Computed values

| Formula | Symmetry | System | Method | Remark | Result |
|---|---|---|---|---|---|
| alpha-AlF3 | R-3c | Zr on Al's site, in the growth that favours it most, with chemical potentials relative to the elements of -0.5 eV for Zr and -0.67 eV for Al | r²SCAN with HSE06 band edges | not checked against measurements | formation energy at the VBM for charge state +1 -5.66 eV; formation energy at the VBM for charge state 0 1.91 eV; formation energy at the VBM for charge state -1 11.26 eV; formation energy at the VBM for charge state -2 21.89 eV; ΔH_f (E_F = E_VBM + E_g/2) -0.40 eV |
| loss of one H atom from adsorbed CH₃CH₂C(O)CHCHCHC to the Ru(0001) surface, leaving CH₃CH₂C(O)CHCCHC* and H* | - | - | rev-vdW-DF2 | not checked against measurements | reaction energy relative to isolated adsorbed species, without coadsorbate interactions -0.26 eV |
| Langmuir–Hinshelwood reaction of Ni(acac)2 with atomic oxygen to give Ni(CH₃C(O)CHC(CH₂)O)(acac)* and OH* on the Ni(111) facet | - | acac: acetylacetonate | r²SCAN+rVV10//rev-vdW-DF2 | the same calculation in rev-vdW-DF2 missed its lab check; its magnetic state may differ from rev-vdW-DF2's; the barrier may be too low, as DFT didn't follow the whole path | activation barrier from reactants adsorbed at infinite separation 0.44 eV |
| thermal ALD of Mo on Mo(321) from MoO2I2, then H2O | - | doses: 10 Pa for 2 s then 100 Pa for 10 s, with 5 s purges | a mean-field microkinetic model on r²SCAN+rVV10//rev-vdW-DF2 (worse than guessing on published processes) | this model missed its lab check; every site acts as a step edge in the model; saturation is unsure, as dense layers rebuild the surface; no growth of Mo, with solid MoO2 favoured; that may be false, as this functional puts deposition too far uphill | net Mo loading per cycle at T = 100 °C 0.00 atoms/nm²; net Mo loading per cycle at T = 200 °C 0.00 atoms/nm²; net Mo loading per cycle at T = 400 °C 0.00 atoms/nm² |
| loss of one H atom from adsorbed CH₃COH to the Rh(111) surface, leaving CH₂COH* and H* | - | - | harmonic transition-state theory on optB88-vdW//rev-vdW-DF2 | the same calculation in rev-vdW-DF2 missed its lab check on barriers | log10(k_f/s⁻¹) at 200 °C 6.7; log10(k_f/s⁻¹) at 300 °C 7.6; log10(k_f/s⁻¹) at 400 °C 8.2; common logarithm of the rate constant of the back reaction in s⁻¹ per site, at 300 °C and unit coverages 7.6 |
| the reaction Ru(CH3CH(CH2)CH3)F4* + H* → RuF4* + CH3CH(CH3)CH3* on Al-terminated RuAl(100) | - | - | harmonic transition-state theory on optB88-vdW//rev-vdW-DF2 | the same calculation in rev-vdW-DF2 missed its lab check on barriers; the saddle is only one stage's, and another may be higher; a much lower path may exist; DFT didn't follow the whole path | base-10 logarithm of the per-site forward rate constant in s⁻¹ at 200 °C and unit coverages -1.4; base-10 logarithm of the per-site forward rate constant in s⁻¹ at 300 °C and unit coverages 1.1; base-10 logarithm of the per-site forward rate constant in s⁻¹ at 400 °C and unit coverages 2.8; common logarithm of the rate constant of the back reaction in s⁻¹ per site, at 300 °C and unit coverages -2.6 |
| pristine Co(0001) | - | ordered monolayer of the phosphonic acid C8H19O3P (R-PO(OH)2 → RPO3H* + ½ H2, R = octyl) | BEEF-vdW on rev-vdW-DF2 geometries | not checked against measurements; a small difference, which magnifies errors | reaction energy per additional molecule as coverage goes from 3.17 to 3.81 nm⁻² (negative if favourable) -0.8 eV; reaction energy per additional molecule as coverage goes from 3.81 to 4.76 nm⁻² (negative if favourable) -2.6 eV |
| isolated neutral Sb–I atom pair | - | μ < 0 if I is δ−, lowest-energy electronic solution found | scalar-relativistic r²SCAN | - | μ at 1.4 Å separation 1.96 D; μ at 1.5 Å separation 2.01 D; μ at 1.6 Å separation 2.00 D; μ at 1.8 Å separation 1.81 D; μ at 2 Å separation 1.37 D; μ at 2.2 Å separation 0.72 D |